DFT results

According to r2SCAN+U, Cu2O(SO4) (space group I41/amd) has a density of 4.55 g cm⁻³ and an energy above the lowest-energy combination of other phases of 57 meV/atom. In the lab, Cu2O(SO4) (dolerophanite, C2/m) shows a density of 4.171 g/cm³ (298 K, X-ray density, X-ray diffraction).
At the r²SCAN level, ZnScNb₂N₅ (space group R3m, No. 160) shows a density of 6.15 g cm⁻³, an energy above the lowest-energy combination of other phases of 198 meV/atom, a cohesive energy of 5.70 eV atom⁻¹ and an electronic density of states at the Fermi level N(E_F) of 0.25 per eV per atom.
At the r2SCAN+rVV10 level, Zr2MoO7 (space group P4/mbm) shows a density of 5.37 g cm⁻³, an energy above the lowest-energy combination of other phases of 266 meV/atom and a cohesive energy of 6.65 eV atom⁻¹.
According to r2SCAN+rVV10, CuWO₃(NO₃) (space group P2₁, No. 4) has a density of 5.06 g cm⁻³, an energy above the lowest-energy combination of other phases of 135 meV/atom, a cohesive energy of 5.00 eV atom⁻¹ and an electronic density of states at the Fermi level N(E_F) of 0.06 per eV per atom.
According to r²SCAN, Mn₃InAl₅ (space group P4/nmm, No. 129) has a density of 4.90 g cm⁻³, an energy above the lowest-energy combination of other phases of 81 meV/atom, a cohesive energy of 3.51 eV atom⁻¹ and an electronic density of states at the Fermi level N(E_F) of 0.40 per eV per atom.
According to r2SCAN+rVV10, Mn₅PtAs₂ (space group I4/mcm, No. 140) has a density of 8.27 g cm⁻³, an energy above the lowest-energy combination of other phases of 74 meV/atom, a cohesive energy of 4.09 eV atom⁻¹ and an electronic density of states at the Fermi level N(E_F) of 0.35 per eV per atom.
According to r²SCAN, platinum(III) oxide (Pt₂O₃) (space group Cm, No. 8) has a density of 12.88 g cm⁻³, an energy above the lowest-energy combination of other phases of 55 meV/atom, a cohesive energy of 4.51 eV atom⁻¹ and an electronic density of states at the Fermi level N(E_F) of 0.16 per eV per atom.
According to r2SCAN+rVV10, Ag₅TiS₄ (space group P1̄, No. 2) has a density of 6.09 g cm⁻³, an energy above the lowest-energy combination of other phases of 48 meV/atom and a cohesive energy of 3.78 eV atom⁻¹.
At the r2SCAN+U level, Na₂FeRuO₆ (space group P2₁/c, No. 14) shows a density of 4.63 g cm⁻³, an energy above the lowest-energy combination of other phases of 101 meV/atom and an electronic density of states at the Fermi level N(E_F) of 0.27 per eV per atom.
At the r²SCAN level, Sr₃WP₄ (space group P2₁/c, No. 14) shows a density of 4.29 g cm⁻³, an energy above the lowest-energy combination of other phases of 24 meV/atom and a cohesive energy of 4.38 eV atom⁻¹.
According to r²SCAN, CrIr₂MoO₁₀ (space group P1, No. 1) has a density of 7.73 g cm⁻³, an energy above the lowest-energy combination of other phases of 100 meV/atom, a cohesive energy of 5.08 eV atom⁻¹ and an electronic density of states at the Fermi level N(E_F) of 0.31 per eV per atom.
At the r2SCAN+rVV10 level, Ag3Sn5Bi2 (space group P3m1) shows a density of 7.51 g cm⁻³, an energy above the lowest-energy combination of other phases of 29 meV/atom, a cohesive energy of 3.16 eV atom⁻¹ and an electronic density of states at the Fermi level N(E_F) of 0.13 per eV per atom.